DFT results

GaAl3Sb4 (space group Pm) by GGA-PBEsol -> polycrystalline shear modulus in the Voigt-Reuss-Hill approximation 28.70 GPa, modulus of elasticity (Hill average) 73.03 GPa, Poisson's ratio from the Hill-averaged bulk and shear moduli 0.272, empirical Vickers hardness estimate 4.333 GPa, longitudinal sound velocity vl (polycrystalline) 4.493 km s⁻¹, transverse sound velocity vt of the polycrystalline aggregate 2.513 km s⁻¹
Sc2InAl3Mg3O12 (space group Cm) by SevenNet-0 (machine-learned potential) -> polycrystalline shear modulus in the Voigt-Reuss-Hill approximation 64.18 GPa, modulus of elasticity (Hill average) 169.2 GPa, largest normal-mode wavenumber at the simulation cell's Brillouin-zone center 683.8 cm^-1, ΔE_mix vs. R3m InAlMgO4 and R3m ScAlMgO4 6.601 meV per atom, Poisson's ratio from the Hill-averaged bulk and shear moduli 0.318, longitudinal sound velocity vl (polycrystalline) 7.886 km s⁻¹
Au2AlGa3 (space group Pn-3m) by SevenNet-l3i5 (machine-learned potential) -> polycrystalline shear modulus in the Voigt-Reuss-Hill approximation 6.31 GPa, modulus of elasticity (Hill average) 18.42 GPa, largest normal-mode wavenumber at the simulation cell's Brillouin-zone center 175.8 cm^-1, ΔE_mix vs. Fm-3m AuGa2 and Fm-3m AuAl2 4.704 meV per atom, Poisson's ratio from the Hill-averaged bulk and shear moduli 0.459, longitudinal sound velocity vl (polycrystalline) 3.072 km s⁻¹
In2SeS (space group R3m) by SevenNet-l3i5+D3(BJ) (machine-learned potential) -> polycrystalline shear modulus in the Voigt-Reuss-Hill approximation 12.06 GPa, modulus of elasticity (Hill average) 32.08 GPa, elastic stiffness constant C11 68.24 GPa, elastic stiffness constant C12 34.85 GPa, elastic stiffness constant C13 13.49 GPa, elastic stiffness constant C33 41.36 GPa
TaWSi4 (space group P-1) by PET-MAD-S 1.6 (machine-learned potential) -> polycrystalline shear modulus in the Voigt-Reuss-Hill approximation 150.1 GPa, modulus of elasticity (Hill average) 348.5 GPa, Poisson's ratio from the Hill-averaged bulk and shear moduli 0.161, longitudinal sound velocity vl (polycrystalline) 6.235 km s⁻¹, transverse sound velocity vt of the polycrystalline aggregate 3.963 km s⁻¹, Debye temperature from elastic constants 540.6 K
InAl2As2Sb (space group Imm2) by PET-OMat-S+D3(BJ) (machine-learned potential) -> polycrystalline shear modulus in the Voigt-Reuss-Hill approximation 28.04 GPa, modulus of elasticity (Hill average) 72.71 GPa, Poisson's ratio from the Hill-averaged bulk and shear moduli 0.297, empirical Vickers hardness estimate 4.234 GPa, longitudinal sound velocity vl (polycrystalline) 4.595 km s⁻¹, transverse sound velocity vt of the polycrystalline aggregate 2.470 km s⁻¹
CdHg3S4 (space group P-43m) by PET-OMAD-S (machine-learned potential) -> polycrystalline shear modulus in the Voigt-Reuss-Hill approximation 14.79 GPa, modulus of elasticity (Hill average) 40.95 GPa, ΔE_mix vs. F-43m HgS and F-43m CdS 2.313 meV per atom, Poisson's ratio from the Hill-averaged bulk and shear moduli 0.384, longitudinal sound velocity vl (polycrystalline) 3.365 km s⁻¹, transverse sound velocity vt of the polycrystalline aggregate 1.459 km s⁻¹
ZnNi3O4 (space group Pm-3m) by PET-OMat-S (machine-learned potential) (remark: not the ground state) -> polycrystalline shear modulus in the Voigt-Reuss-Hill approximation 81.98 GPa, modulus of elasticity (Hill average) 214.8 GPa, largest normal-mode wavenumber at the simulation cell's Brillouin-zone center 454.8 cm^-1, ΔE_mix vs. Fm-3m NiO and Fm-3m ZnO -1.754 meV per atom, Poisson's ratio from the Hill-averaged bulk and shear moduli 0.310, longitudinal sound velocity vl (polycrystalline) 6.736 km s⁻¹
Zr6FeTeS (space group P-6) by MACE-MPA-0 (machine-learned potential) -> polycrystalline shear modulus in the Voigt-Reuss-Hill approximation 50.43 GPa, modulus of elasticity (Hill average) 133.0 GPa, largest normal-mode wavenumber at the simulation cell's Brillouin-zone center 260.8 cm^-1, ΔE_mix vs. P-62m Zr6FeTe2 and P-62m Zr6FeS2 -11.16 meV per atom, Poisson's ratio from the Hill-averaged bulk and shear moduli 0.319, longitudinal sound velocity vl (polycrystalline) 5.175 km s⁻¹
chalcopyrite MgSiP2 (space group I-42d) by PET-OMat-S (machine-learned potential) -> polycrystalline shear modulus in the Voigt-Reuss-Hill approximation 33.20 GPa, modulus of elasticity (Hill average) 85.95 GPa, elastic stiffness constant C11 116.4 GPa, elastic stiffness constant C12 49.46 GPa, elastic stiffness constant C13 58.42 GPa, elastic stiffness constant C33 74.64 GPa
NiSnSb2 (space group R3m) by PET-OMat-S (machine-learned potential) -> polycrystalline shear modulus in the Voigt-Reuss-Hill approximation 8.77 GPa, modulus of elasticity (Hill average) 24.88 GPa, elastic stiffness constant C11 68.38 GPa, elastic stiffness constant C12 47.35 GPa, elastic stiffness constant C13 39.80 GPa, elastic stiffness constant C33 69.79 GPa
AgPt (space group P4/mmm) by SevenNet-l3i5 (machine-learned potential) -> polycrystalline shear modulus in the Voigt-Reuss-Hill approximation 38.18 GPa, modulus of elasticity (Hill average) 105.8 GPa, Poisson's ratio from the Hill-averaged bulk and shear moduli 0.386, longitudinal sound velocity vl (polycrystalline) 3.701 km s⁻¹, transverse sound velocity vt of the polycrystalline aggregate 1.597 km s⁻¹, Debye temperature from elastic constants 209.7 K
antiperovskite Sr3PbO (space group Pm-3m) by PBE+D3(BJ) (remark: doubtful) -> polycrystalline shear modulus in the Voigt-Reuss-Hill approximation 38.02 GPa, modulus of elasticity (Hill average) 89.85 GPa, elastic stiffness constant C11 91.27 GPa, elastic stiffness constant C12 24.91 GPa, elastic stiffness constant C44 41.64 GPa, Poisson's ratio from the Hill-averaged bulk and shear moduli 0.182
ZnCd3S3Se (space group Cm) by Stillinger-Weber (force field) -> polycrystalline shear modulus in the Voigt-Reuss-Hill approximation 38.17 GPa, modulus of elasticity (Hill average) 95.62 GPa, largest normal-mode wavenumber at the simulation cell's Brillouin-zone center 418.5 cm^-1, ΔE_mix vs. Cm Zn4S3Se and Cm Cd4S3Se 15.14 meV per atom
Al3InAs4 (space group P-43m) by PET-MAD-S 1.6 (machine-learned potential) -> polycrystalline shear modulus in the Voigt-Reuss-Hill approximation 35.24 GPa, modulus of elasticity (Hill average) 89.31 GPa, ΔE_mix vs. F-43m InAs and F-43m AlAs 12.66 meV per atom, Poisson's ratio from the Hill-averaged bulk and shear moduli 0.267, empirical Vickers hardness estimate 5.321 GPa, longitudinal sound velocity vl (polycrystalline) 5.108 km s⁻¹
InGaPAs (space group Pmm2) by PET-OMAD-S+D3(BJ) (machine-learned potential) -> polycrystalline shear modulus in the Voigt-Reuss-Hill approximation 31.88 GPa, modulus of elasticity (Hill average) 82.92 GPa, Poisson's ratio from the Hill-averaged bulk and shear moduli 0.301, longitudinal sound velocity vl (polycrystalline) 4.647 km s⁻¹, transverse sound velocity vt of the polycrystalline aggregate 2.481 km s⁻¹, Debye temperature from elastic constants 289.0 K